CuCoPtNi (Pmmm) | LDA | distance from Ni to its farthest first-shell neighbor 2.548 Å
Pt7Ni (No. 10), biaxially strained by +2% in the (001) plane | PBEsol | distance from Ni to its farthest first-shell neighbor 2.799 Å | ε⊥ (normal to the (001) plane) -2.028 %